First-principles data

orthorhombic cadmium metastannate (1 0 0) surface, 11.2 Å slab by OFR2 (remark: doubtful: it includes the strain energy of another functional's geometry) -> surface energy 1.31 J/m²
BaSb2P (C2/m), neutral Ba vacancy, 32-atom cell, from the pure elements by optB88-vdW (remark: doubtful: it includes the strain energy of another functional's geometry) -> formation energy 3.95 eV
CoLaSrH6 (F-43m), V_La (q = 0), 36 atoms per supercell by PBEsol (remark: doubtful) -> net spin moment of the cell 0.000 μB
EuGe2-type barium silicide, Ta_Ba, Ta doping level: 16.7% by PBEsol -> density of states within about 0.4 eV of the Fermi level 0.479 states/eV per atom
V2Bi4O11 (P-1), Sb_Bi (site 1 of 2), 1 in every 8 substituted by PBE0 -> calculated widest gap near the Fermi level 3.902 eV, calculated gap between filled and empty levels 3.902 eV
TiCo2Al3 (P4/mmm), (110) surface, 6.0 Å film by r2SCAN -> work function 4.53 eV
Ag2CdSiSe2Te2 (Fmm2) by PBEsol -> volume 27.7 Å³ per atom
BiCu (Pmma) by HSE06+D3(BJ) -> calculated band gap 0.00 eV [measured: BiCu (NiAs type, P63/mmc): band gap 0 eV (a metal, no gap)]
VNbIn2O8 (I-4) by r2SCAN -> hole mass (harmonic mean over directions) 1.901 m_e
beta-selenium(IV) oxide, Cr_Se (site 2 of 2), 1 in every 8 substituted by LDA -> net spin moment of the cell 2.002 μB, largest spin moment on one atom 1.793 μB
Ga (elemental gallium) (Cmcm), (0 1 0) surface, 8.0 Å slab by r2SCAN -> density of states within about 0.2 eV of the Fermi level 0.471 states/eV per atom
TiAl3-type Pt3V by r2SCAN-L -> density of states within about 0.4 eV of the Fermi level 0.906 states/eV per atom, spin polarisation near the Fermi level 33.05 %, largest spin moment on one atom 1.024 μB [measured: Pt3V (phase not stated): ordered moment 1 μB (for V, 1.7 K, atomically ordered)]
GaInN2 (Cm), As_N (site 8 of 8), 1 in every 16 substituted by HSE06 -> substitution energy 1.74 eV
CoZr2Ge2 (0 1 0) surface (C2/m), 5.9 Å slab by PBEsol -> density of states within about 0.2 eV of the Fermi level 1.098 states/eV per atom
Y3Rh (Pnma), (100) surface, 7.1 Å film by PET-OMAD-S (machine-learned potential) -> surface energy 1.16 J/m²
TaZr2S6, V_S (q = 0) (next to 2 Ta and 1 Zr) in a sheet, 27 atoms per supercell by r2SCAN -> work function 5.27 eV
VTaO5 (Pnma), In_V, 1 in every 4 substituted by PBEsol+SOC -> net spin moment of the cell 2.003 μB, largest spin moment on one atom 0.458 μB, largest orbital moment on one atom, in size 0.003 μB
NaO (disodium peroxide) (Cmce), (1 1 0) surface, 4.3 Å slab by TASK -> ionization potential 2.84 eV
RhV15 (Pm-3m), Rh_V (q = 0) (site 2 of 4), Rh-rich case, periodic cell with 32 atoms by optB88-vdW (remark: doubtful: it includes the strain energy of another functional's geometry) -> formation energy -1.64 eV
MgCd2S3 (Cmc21) by PET-OMAD-S (machine-learned potential) -> volume 24.0 Å³ per atom
Ca6AuSb2 (P-62m) by PET-OMat-S (machine-learned potential) -> bulk modulus 36 GPa
Ru4YAs6P6 (R-3) by LDA -> density of states within about 0.4 eV of the Fermi level 0.268 states/eV per atom
ZnMg7 (P3m1), Mg_Zn (q = 0), Mg-rich case, periodic cell with 72 atoms by HSE06 (remark: doubtful: it includes the strain energy of another functional's geometry) -> formation energy 0.05 eV
AlFeRuMn (R3m), Fe_Mn (q = 0), 32-atom supercell, referenced to the pure elements by MACE-MPA-0 (machine-learned potential) -> formation energy 0.27 eV